{"formula": "Ni(111) with 1.2 Br per nm² on its terrace", "case": "etch step *NiBr + *Br → NiBr2(g) (the Ni is an adatom, and takes Br from the terrace), 0.83 nm² cell", "xc": "r2SCAN+rVV10", "Bader charge of the reacting Br atom at the transition state [e]": -0.43}